When one impact of a neutral 35 eV Ar atom on Cl-modified Si(100) (10.2 Cl nm⁻² added to the bare p(2×2) buckled-dimer reconstruction) (incident along the normal, aimed at a point 0.1 Å from the middle of the widest gap between the top atoms, on a line that passes 0.29 Å from Cl 1.1 Å below the top and 0.60 Å from Si 3.0 Å below the top, slab at 0 K) is calculated with r²SCAN molecular dynamics (remark: one trajectory, not a mean), the maximum depth d_max of Ar below the topmost host atom (negative above it) is 0.18 Å, the nearest approach of the impinging particle to any chlorine atom is 1.48 Å, the nearest approach of the impinging particle to any silicon atom is 3.07 Å, the max. recoil energy (target Si atoms) is 7.85 eV and the max. recoil energy (target Cl atoms) is 21.45 eV.
When one impact of a neutral 50 eV Ar atom on clean monoclinic HfO2(-111) surface (incident at 75° from the normal, on a line that passes 0.52 Å from O at the top and 1.84 Å from Hf 0.9 Å below the top, slab at 0 K) is calculated with r²SCAN molecular dynamics (remark: one trajectory, not a mean), the maximum depth d_max of Ar below the topmost host atom (negative above it) is -0.90 Å, the nearest approach of the impinging particle to any hafnium atom is 2.51 Å, the nearest approach of the impinging particle to any oxygen atom is 1.45 Å, the max. recoil energy (target O atoms) is 15.99 eV and the max. recoil energy (target Hf atoms) is 2.12 eV.
We ran r²SCAN molecular dynamics on one impact of a neutral 15 eV Ar atom on initially clean W(110) carrying 14.2 F per square nanometre (incident along the normal, on a line that passes 1.68 Å from F 1.6 Å above the top and 1.37 Å from F 1.3 Å above the top, slab at 0 K) (remark: one trajectory, not a mean) and found that its maximum depth d_max of Ar below the topmost host atom (negative above it) is -1.37 Å, its nearest approach of the impinging particle to any fluorine atom is 1.89 Å, its nearest approach of the impinging particle to any tungsten atom is 2.22 Å, its max. recoil energy (target W atoms) is 1.39 eV and its max. recoil energy (target F atoms) is 3.35 eV.
When one impact of a neutral 35 eV Ar atom on β-Si3N4(0001), bare and reconstructed (incident along the normal, aimed at a point 0.1 Å from the highest atom, which is N, on a line that passes 0.10 Å from N at the top and 1.47 Å from Si 0.6 Å below the top, slab at 0 K) is calculated with r²SCAN molecular dynamics (remark: the slab is thin for this impact; one trajectory, not a mean), the maximum depth d_max of Ar below the topmost host atom (negative above it) is 0.98 Å.